Relaxed structures from a DFT study of the Sb vacancy at the Al core of the 30° Shockley partial in AlSb (F-43m)

They can include metastable forms and reference structures, such as a clean host or a free molecule. Learned potentials proposed many of the starting structures, and made any amorphous part.

The defect in the dipole's cell (Al288Sb287, charge +1), relaxed in r2SCAN:
575
Lattice="23.3494 -21.4254 1.0394 22.1577 21.4254 -0.9375 0 0 17.4789" pbc="T T T"
Sb 13.607 10.244 -0.4
Al 16.141 11.15 -0.288
Al 31.297 11.135 -0.324
Sb 16.16 13.847 -0.278
Sb 18.733 6.686 -0.213
Sb 26.316 6.668 -0.167
Al 21.263 7.565 -0.173
Al 28.83 7.555 -0.219
Sb 21.228 10.242 -0.199
Sb 28.791 10.226 -0.236
Al 23.755 11.123 -0.188
Sb 23.749 13.8 -0.16
Al 18.701 14.734 -0.198
Al 26.269 14.686 -0.186
Sb 23.882 3.107 -0.078
Al 18.808 4.012 -0.133
Al 26.396 3.996 -0.097
Sb 18.744 17.419 -0.132
Sb 26.289 17.362 -0.11
Al 21.292 18.305 -0.077
Sb 14.121 -0.487 0.138
Sb 21.51 -0.447 0.067
Al 24.026 0.436 0.056
Al 16.581 0.456 0.053
Al 14.143 -3.168 0.299
Al 29.276 -3.114 0.27
Sb 31.901 -7.574 0.43
Sb 34.447 -3.936 0.446
Al 11.683 -6.864 0.499
Al 34.428 -6.636 0.538
Sb 11.71 -4.234 0.505
Sb 9.135 -7.634 0.641
Al 6.637 -3.157 0.765
Al 36.962 -3.007 0.903
Sb 6.68 -0.463 0.922
Al 4.228 0.482 1.026
Sb 44.756 -0.433 1.094
Al 42.213 0.468 1.095
Sb 37.128 -0.348 1.273
Sb 4.599 3.137 1.311
Al 7.17 4.005 1.39
Sb 7.231 6.685 1.493
Al 37.556 4.11 1.624
Sb 37.612 6.766 1.663
Al 9.784 7.539 1.701
Sb 12.44 3.071 1.825
Al 32.594 7.612 1.821
Sb 32.572 10.274 1.838
Al 12.336 11.159 1.761
Sb 35.065 3.257 1.855
Sb 14.912 6.68 1.867
Sb 17.421 10.26 1.911
Sb 10.427 -0.668 1.994
Al 14.971 4.001 1.954
Al 30.176 3.993 2.029
Sb 22.533 6.673 2.022
Sb 30.104 6.67 1.954
Al 17.446 7.576 1.951
Al 25.056 7.554 2.019
Sb 25.014 10.229 1.995
Al 19.956 11.145 1.974
Al 27.533 11.112 1.958
Sb 19.959 13.828 1.992
Sb 27.517 13.784 1.983
Al 22.492 14.709 2.025
Sb 20.088 3.116 2.075
Sb 27.67 3.104 2.091
Al 22.612 3.999 2.096
Sb 22.533 17.388 2.101
Al 25.062 18.286 2.093
Sb 25.336 -0.455 2.236
Sb 32.723 -0.464 2.193
Al 27.853 0.434 2.206
Al 22.893 -17.393 2.339
Sb 17.748 -0.446 2.297
Al 12.818 0.444 2.255
Al 20.26 0.449 2.256
Sb 20.365 -18.296 2.371
Sb 22.979 -14.717 2.433
Al 25.508 -13.827 2.446
Sb 22.937 -4.009 2.381
Al 17.884 -3.118 2.406
Al 25.459 -3.125 2.391
Al 17.966 -13.789 2.504
Sb 17.976 -11.122 2.532
Sb 25.539 -11.15 2.481
Al 28.071 -10.267 2.531
Al 20.493 -10.239 2.482
Sb 20.473 -7.567 2.465
Sb 28.066 -7.589 2.505
Al 15.422 -6.7 2.55
Al 22.994 -6.682 2.451
Sb 15.381 -4.026 2.499
Sb 30.558 -4.022 2.496
Al 30.595 -6.697 2.589
Al 10.394 -3.284 2.616
Al 33.076 -3.086 2.559
Al 35.038 0.706 2.64
Sb 33.159 -11.189 2.69
Al 12.934 -10.279 2.68
Sb 12.921 -7.618 2.711
Sb 35.708 -7.568 2.743
Al 7.873 -6.764 2.842
Al 38.247 -6.688 2.948
Sb 7.88 -4.098 2.9
Sb 38.307 -4.005 3.016
Al 8.143 0.453 2.994
Al 40.866 -3.121 3.124
Sb 3.02 -0.455 3.201
Al 0.514 0.464 3.234
Sb 41.111 -0.454 3.338
Al 38.624 0.434 3.406
Sb 8.493 3.077 3.559
Sb 38.791 3.121 3.746
Al 11.073 3.904 3.941
Sb 11.07 6.608 3.915
Al 36.363 7.626 3.87
Sb 33.832 6.818 4.02
Al 13.606 7.544 4.028
Sb 13.607 10.24 3.968
Al 33.869 4.181 4.05
Al 28.846 7.558 4.147
Sb 28.801 10.232 4.133
Al 16.144 11.135 4.089
Al 31.316 11.124 4.05
Sb 16.166 13.821 4.1
Sb 16.262 3.112 4.181
Sb 31.433 3.104 4.213
Al 18.798 4.003 4.238
Sb 18.725 6.681 4.152
Sb 26.331 6.667 4.202
Al 21.257 7.566 4.194
Sb 21.224 10.245 4.163
Al 23.753 11.13 4.178
Sb 23.754 13.81 4.201
Al 18.704 14.706 4.189
Al 26.279 14.698 4.179
Sb 23.894 3.109 4.292
Al 26.409 3.992 4.275
Sb 18.758 17.384 4.269
Sb 26.323 17.38 4.25
Al 21.295 18.286 4.307
Sb 21.569 -0.447 4.432
Al 16.419 0.449 4.449
Al 24.082 0.44 4.424
Al 31.526 0.413 4.406
Sb 24.14 -18.291 4.517
Al 26.683 -17.391 4.538
Sb 29.033 -0.464 4.457
Al 19.132 -17.385 4.58
Sb 26.77 -14.715 4.633
Al 21.727 -13.816 4.627
Sb 24.257 -7.578 4.645
Sb 19.158 -4.011 4.587
Sb 26.732 -4.025 4.6
Al 21.67 -3.119 4.558
Al 29.255 -3.127 4.647
Sb 13.885 -0.468 4.563
Sb 19.209 -14.709 4.667
Al 29.311 -13.832 4.706
Sb 21.748 -11.14 4.663
Sb 29.352 -11.149 4.728
Al 24.272 -10.253 4.662
Al 16.72 -10.244 4.73
Sb 16.7 -7.576 4.719
Al 19.213 -6.683 4.653
Al 26.785 -6.698 4.675
Al 14.099 -3.138 4.673
Sb 14.214 -11.146 4.833
Al 31.892 -10.263 4.849
Sb 31.909 -7.568 4.793
Sb 34.476 -3.918 4.789
Al 11.623 -6.693 4.878
Al 34.44 -6.624 4.89
Sb 11.588 -3.996 4.889
Sb 9.131 -7.629 5.013
Al 6.695 -3.16 5.127
Al 37.056 -3.097 5.212
Sb 6.937 -0.474 5.229
Al 35.111 0.721 5.25
Al 4.399 0.453 5.35
Sb 44.801 -0.458 5.525
Sb 37.439 -0.471 5.631
Al 42.313 0.466 5.576
Sb 4.62 3.123 5.667
Al 7.182 3.994 5.737
Sb 7.239 6.677 5.849
Al 37.603 4.094 5.956
Sb 37.631 6.753 6.027
Al 9.787 7.537 6.062
Al 12.336 11.16 6.126
Sb 12.398 3.044 6.216
Sb 35.126 3.226 6.174
Sb 14.898 6.658 6.24
Al 32.598 7.603 6.248
Sb 32.574 10.267 6.233
Al 14.947 3.974 6.332
Sb 30.101 6.676 6.335
Al 17.438 7.554 6.323
Sb 17.424 10.234 6.282
Al 19.958 11.125 6.348
Al 27.53 11.107 6.325
Sb 20.093 3.119 6.441
Al 30.171 4.001 6.386
Sb 22.533 6.675 6.386
Al 25.056 7.554 6.382
Sb 25.01 10.229 6.361
Sb 19.973 13.805 6.368
Sb 27.509 13.779 6.354
Al 22.502 14.698 6.397
Sb 32.99 -0.388 6.543
Sb 27.669 3.103 6.475
Al 22.616 4 6.462
Sb 22.552 17.376 6.472
Al 25.079 18.286 6.456
Sb 17.777 -0.451 6.6
Al 20.282 0.45 6.589
Al 22.898 -17.384 6.716
Sb 25.321 -0.456 6.651
Al 27.833 0.434 6.653
Sb 20.373 -18.286 6.75
Sb 22.982 -14.709 6.804
Al 25.509 -13.815 6.818
Sb 20.472 -7.567 6.843
Al 22.992 -6.683 6.825
Sb 15.383 -4.033 6.84
Sb 22.934 -4.01 6.759
Al 17.886 -3.123 6.761
Al 25.456 -3.127 6.769
Al 12.663 0.426 6.803
Al 17.979 -13.792 6.868
Sb 17.98 -11.124 6.906
Sb 25.544 -11.138 6.85
Al 28.077 -10.255 6.902
Al 20.496 -10.24 6.855
Sb 28.079 -7.575 6.873
Al 15.427 -6.706 6.905
Al 30.612 -6.679 6.949
Sb 30.59 -3.996 6.856
Al 33.115 -3.043 6.891
Al 12.934 -10.286 7.017
Sb 12.924 -7.626 7.006
Sb 33.16 -11.191 7.056
Sb 35.704 -7.567 7.107
Al 7.864 -6.772 7.218
Al 10.366 -3.278 7.189
Al 38.25 -6.714 7.322
Sb 7.855 -4.109 7.303
Sb 38.312 -4.032 7.403
Al 40.863 -3.131 7.505
Sb 3.095 -0.454 7.519
Al 7.981 0.479 7.546
Al 0.596 0.463 7.593
Sb 10.357 -0.661 7.801
Sb 41.068 -0.456 7.768
Al 38.588 0.507 7.842
Sb 8.451 3.106 7.948
Sb 38.788 3.168 8.14
Al 36.367 7.621 8.232
Al 11.048 3.917 8.322
Sb 11.059 6.616 8.287
Sb 13.606 10.236 8.333
Al 33.914 3.992 8.431
Sb 33.881 6.679 8.397
Al 13.6 7.541 8.397
Al 31.296 11.131 8.419
Sb 16.281 3.113 8.546
Sb 18.731 6.686 8.526
Al 28.832 7.551 8.522
Sb 21.226 10.241 8.539
Sb 28.79 10.224 8.503
Al 16.15 11.109 8.459
Al 23.753 11.123 8.55
Sb 16.184 13.793 8.459
Sb 31.422 3.126 8.588
Al 18.806 4.012 8.604
Al 26.401 3.994 8.649
Sb 26.317 6.667 8.574
Al 21.262 7.565 8.564
Sb 23.747 13.8 8.579
Al 18.719 14.692 8.558
Al 26.268 14.687 8.552
Sb 18.781 17.373 8.632
Sb 26.287 17.363 8.629
Sb 23.886 3.107 8.665
Al 21.323 18.281 8.68
Sb 21.519 -0.446 8.815
Sb 29.207 -0.445 8.823
Al 24.039 0.437 8.814
Al 16.577 0.456 8.789
Al 31.742 0.478 8.758
Sb 24.161 -18.289 8.883
Al 26.701 -17.391 8.899
Al 21.656 -3.117 8.931
Sb 14.117 -0.487 8.874
Al 19.148 -17.38 8.962
Sb 19.216 -14.705 9.04
Sb 26.777 -14.715 8.995
Al 21.735 -13.812 9
Sb 21.756 -11.137 9.034
Al 24.28 -10.247 9.034
Sb 24.27 -7.571 9.014
Al 19.199 -6.682 9.025
Al 26.798 -6.685 9.042
Sb 19.141 -4.007 8.96
Sb 26.754 -4.009 8.967
Al 14.14 -3.168 9.037
Al 29.283 -3.116 9.008
Al 29.32 -13.842 9.069
Sb 29.354 -11.156 9.095
Al 16.709 -10.248 9.099
Sb 16.683 -7.576 9.092
Sb 14.193 -11.135 9.201
Al 31.892 -10.269 9.216
Sb 31.904 -7.572 9.16
Al 11.68 -6.862 9.237
Sb 11.707 -4.233 9.242
Sb 34.45 -3.924 9.153
Al 34.431 -6.632 9.254
Sb 9.133 -7.637 9.38
Al 6.635 -3.155 9.503
Al 37.014 -3.104 9.558
Sb 6.677 -0.461 9.665
Al 4.226 0.482 9.775
Sb 44.87 -0.462 9.894
Sb 37.157 -0.427 9.926
Al 42.373 0.453 9.938
Sb 4.596 3.138 10.052
Al 7.168 4.004 10.129
Sb 7.229 6.683 10.232
Al 37.577 4.101 10.368
Sb 37.63 6.757 10.4
Al 9.782 7.533 10.44
Al 12.335 11.145 10.495
Sb 12.438 3.07 10.563
Sb 14.91 6.677 10.606
Al 32.601 7.601 10.568
Sb 32.574 10.265 10.579
Sb 10.425 -0.667 10.727
Sb 35.129 3.153 10.654
Al 14.969 3.999 10.693
Sb 30.105 6.675 10.7
Al 17.447 7.566 10.697
Sb 17.425 10.247 10.666
Sb 25.011 10.23 10.733
Al 19.96 11.129 10.723
Al 27.53 11.113 10.694
Sb 27.517 13.784 10.72
Sb 20.084 3.118 10.814
Sb 27.675 3.103 10.839
Al 22.608 4.001 10.833
Al 30.177 4 10.786
Sb 22.529 6.674 10.76
Al 25.051 7.557 10.756
Sb 19.97 13.809 10.751
Al 22.502 14.697 10.775
Al 25.074 18.28 10.843
Sb 22.548 17.374 10.861
Sb 17.741 -0.446 11.034
Sb 25.366 -0.45 10.994
Sb 32.964 -0.394 11.05
Al 12.815 0.444 10.991
Al 20.252 0.449 10.992
Al 27.896 0.436 10.988
Sb 20.394 -18.298 11.123
Al 22.919 -17.389 11.089
Sb 22.944 -4.005 11.122
Al 17.881 -3.118 11.145
Al 25.468 -3.121 11.134
Sb 22.988 -14.713 11.175
Al 17.983 -13.794 11.241
Al 25.517 -13.822 11.187
Sb 25.545 -11.144 11.22
Al 20.498 -10.239 11.221
Sb 20.477 -7.566 11.205
Sb 28.075 -7.579 11.243
Al 22.998 -6.679 11.191
Sb 15.378 -4.026 11.236
Sb 30.576 -4.004 11.232
Sb 17.981 -11.125 11.271
Al 28.077 -10.26 11.269
Al 15.42 -6.7 11.287
Al 30.607 -6.686 11.318
Al 33.093 -3.058 11.264
Sb 33.156 -11.194 11.428
Al 12.932 -10.277 11.411
Sb 12.919 -7.616 11.446
Al 10.393 -3.281 11.353
Sb 35.7 -7.579 11.47
Al 7.871 -6.76 11.578
Sb 7.879 -4.095 11.637
Al 38.258 -6.766 11.673
Sb 38.342 -4.06 11.699
Al 8.146 0.454 11.734
Al 35.364 0.655 11.699
Al 38.719 0.575 11.826
Al 40.899 -3.161 11.874
Sb 3.048 -0.461 11.969
Al 0.552 0.46 12.034
Sb 41.099 -0.485 12.135
Sb 8.494 3.078 12.298
Sb 38.793 3.151 12.535
Al 36.364 7.638 12.593
Al 11.075 3.903 12.681
Sb 11.07 6.608 12.655
Sb 13.606 10.239 12.708
Al 33.887 4.151 12.785
Sb 33.847 6.794 12.762
Al 13.607 7.541 12.768
Al 16.143 11.131 12.839
Al 31.311 11.134 12.78
Sb 16.259 3.113 12.919
Sb 18.725 6.678 12.899
Sb 26.324 6.672 12.939
Al 21.256 7.561 12.937
Al 28.838 7.567 12.884
Sb 21.228 10.239 12.911
Sb 28.798 10.238 12.87
Al 23.756 11.125 12.921
Sb 16.162 13.825 12.856
Sb 23.761 13.803 12.949
Al 18.707 14.701 12.937
Al 26.285 14.694 12.922
Sb 23.888 3.111 13.028
Sb 31.443 3.113 12.967
Al 18.796 4.001 12.979
Al 26.4 3.998 13.011
Sb 18.758 17.383 13.035
Sb 26.332 17.375 12.998
Al 21.299 18.286 13.056
Sb 21.558 -0.447 13.165
Sb 29.151 -0.442 13.223
Al 16.413 0.449 13.187
Al 24.067 0.441 13.154
Al 31.681 0.435 13.227
Sb 24.152 -18.29 13.271
Al 19.169 -17.395 13.337
Al 26.693 -17.39 13.286
Sb 19.157 -4.011 13.325
Sb 26.753 -4.011 13.34
Al 21.669 -3.118 13.296
Sb 13.88 -0.468 13.301
Sb 19.213 -14.714 13.411
Sb 26.77 -14.714 13.377
Al 21.734 -13.817 13.369
Al 29.311 -13.836 13.447
Sb 21.752 -11.138 13.403
Al 24.277 -10.249 13.402
Sb 24.267 -7.572 13.384
Al 19.213 -6.682 13.391
Al 26.797 -6.687 13.415
Al 14.098 -3.138 13.411
Al 29.281 -3.111 13.393
Sb 29.346 -11.153 13.469
Al 16.722 -10.242 13.465
Sb 16.7 -7.574 13.456
Sb 31.882 -7.588 13.533
Sb 34.36 -3.982 13.538
Sb 14.212 -11.138 13.563
Al 31.886 -10.282 13.59
Al 11.622 -6.69 13.614
Al 34.418 -6.702 13.635
Sb 11.587 -3.993 13.626
Sb 9.129 -7.622 13.748
Al 36.956 -3.615 13.882
Al 6.702 -3.16 13.869
Sb 6.956 -0.476 13.976
Al 4.423 0.451 14.107
Sb 44.748 -0.455 14.285
Al 42.242 0.467 14.398
Al 35.85 0.612 14.449
Sb 4.629 3.123 14.412
Al 7.188 3.996 14.48
Sb 7.241 6.678 14.59
Al 37.578 4.172 14.768
Sb 37.634 6.812 14.758
Al 9.79 7.536 14.804
Sb 35.143 3.195 14.906
Al 12.338 11.151 14.87
Sb 12.399 3.045 14.957
Sb 14.898 6.66 14.982
Al 32.586 7.625 14.963
Sb 17.423 10.241 15.031
Sb 32.569 10.283 14.958
Al 14.948 3.976 15.073
Al 30.159 4.014 15.124
Sb 22.533 6.674 15.128
Sb 30.093 6.687 15.067
Al 17.437 7.557 15.067
Al 25.055 7.555 15.122
Sb 25.012 10.228 15.103
Al 19.958 11.127 15.091
Al 27.531 11.108 15.066
Sb 19.972 13.808 15.115
Sb 27.513 13.778 15.097
Al 22.503 14.7 15.138
Sb 20.09 3.117 15.18
Sb 27.659 3.108 15.204
Al 22.612 4 15.201
Sb 22.553 17.377 15.219
Al 25.08 18.285 15.196
Sb 17.771 -0.451 15.337
Sb 33.261 -0.347 15.32
Al 20.274 0.449 15.324
Sb 25.307 -0.456 15.367
Al 27.813 0.436 15.355
Sb 20.377 -18.288 15.516
Al 22.904 -17.382 15.467
Sb 22.981 -14.707 15.549
Sb 22.936 -4.008 15.496
Al 17.884 -3.122 15.498
Al 25.458 -3.125 15.504
Al 12.667 0.427 15.546
Al 17.992 -13.773 15.61
Al 25.51 -13.812 15.56
Sb 17.984 -11.109 15.643
Sb 25.546 -11.134 15.591
Al 20.501 -10.232 15.593
Al 28.08 -10.249 15.644
Sb 20.475 -7.562 15.58
Sb 28.087 -7.566 15.615
Al 15.427 -6.704 15.642
Al 22.995 -6.681 15.563
Sb 15.382 -4.032 15.577
Sb 30.61 -3.977 15.603
Sb 12.923 -7.621 15.742
Al 30.622 -6.666 15.701
Al 33.133 -3.004 15.703
Sb 33.16 -11.192 15.799
Al 12.933 -10.281 15.75
Sb 35.694 -7.572 15.861
Al 10.37 -3.279 15.93
Al 7.867 -6.771 15.957
Sb 7.86 -4.11 16.045
Al 38.224 -6.669 16.054
Sb 38.261 -3.929 16.171
Al 40.833 -3.038 16.219
Sb 3.087 -0.455 16.255
Al 0.583 0.459 16.332
Al 7.993 0.48 16.29
Al 37.987 0.594 16.328
Sb 40.683 -0.355 16.42
Sb 10.365 -0.662 16.547
Sb 8.457 3.108 16.69
Sb 38.747 3.155 16.894
Sb 11.062 6.62 17.029
Al 36.359 7.641 16.976
Al 11.053 3.92 17.064
Al 33.887 4.048 17.122
Sb 33.862 6.722 17.105
Al 13.603 7.547 17.139
Sb 16.282 3.113 17.287
Sb 31.414 3.117 17.301
Al 31.693 0.452 17.385
Sb 29.158 -0.447 17.507
Sb 24.164 -18.293 17.628
Al 26.703 -17.391 17.64
Al 19.106 -17.38 17.705
Sb 26.776 -14.715 17.736
Al 21.722 -13.815 17.742
Sb 19.14 -4.006 17.697
Sb 26.749 -4.012 17.705
Al 21.655 -3.118 17.667
Sb 19.199 -14.704 17.782
Al 29.319 -13.842 17.809
Sb 29.352 -11.156 17.836
Sb 21.751 -11.138 17.773
Al 16.709 -10.241 17.839
Al 24.276 -10.25 17.774
Sb 16.683 -7.571 17.83
Sb 24.267 -7.574 17.753
Al 19.199 -6.68 17.763
Al 26.794 -6.688 17.784
Sb 14.189 -11.119 17.939
Al 31.89 -10.269 17.959
